Simulation summary

WNi7 (space group Fm-3m); SevenNet-0 (machine-learned potential); volume per atom 11.6 Å3/atom
C5H5NTe3 (space group P-1); LAK (remark: doubtful: it includes the strain energy of another functional's geometry); E_f 0.26 eV per atom
SnGeSe4 (space group P-42c); r2SCAN; computed direct band gap 0.910 eV
CS14 (space group R-3m), at 1.5 GPa; LDA (remark: without LO-TO splitting); highest Γ-point phonon frequency 1530 1/cm
Nb8Co4SnSb3 (space group Cm); PBEsol+DMFT; largest paramagnetic-state d-shell local moment at long times 0.246 μ_B; largest instantaneous d-electron local moment 1.764 μ_B; quasiparticle mass enhancement factor m*/mb 1.271
thallium(I) nitrite (space group P3_121), (0001) in-plane biaxial strain of +2.4%, no out-of-plane cell relaxation; r2SCAN (remark: doubtful); reciprocal of the direction-averaged inverse hole effective mass 2.878 mₑ
Fe2Pd7 (space group Fmmm), spins alternating (010) planes; r2SCAN; total magnetic moment per atom 0.00 Bohr magnetons per atom
Sn2ZnCdTe4 (space group P3m1), -1% (0001) biaxial strain; sX-LDA; computed band-gap energy 0.23 eV
Ti2PtSe6 (space group C2/m), at 4.5 GPa; r2SCAN; DOS near EF (about ±0.2 eV) 0.125 states/eV per atom
NbPt2Ni (space group I4/mmm); PBEsol; E_f -0.62 eV per atom
RbKNaAs (space group P63mc), on the lattice of RbKNaSb; SevenNet-l3i5 (machine-learned potential); K0 10 GPa
CaTiH5 (space group Imma); SevenNet-0 (machine-learned potential) (remark: doubtful: it relaxed to a cell whose proportions differ from the given one's by over 8%); softest optical mode frequency at q = 0 (negative if unstable) -349.0 1/cm
Fe3Sn2Ge (space group P6/mmm), UUD spin structure; r2SCAN (remark: doubtful); DOS near EF (about ±0.2 eV) 0.696 states/eV per atom; total energy with respect to the ferromagnetically initialised state 319.5 meV per Fe atom
LuTaSe4 (space group P2/c), sheared by +1.8% between the [001] and [010] axes; r2SCAN; ⟨dNN⟩ 2.560 angstrom; distance from tantalum to the closest atom in its first coordination shell 2.428 angstrom; longest Ta–neighbour distance in the first coordination sphere 2.666 angstrom
Co4PtCu (space group P-6); HSEsol; total magnetic moment per atom 1.39 Bohr magnetons per atom
CrInTe4 (space group P2/m), on the lattice of CrAuTe4; HSE06; computed band-gap energy 0.00 eV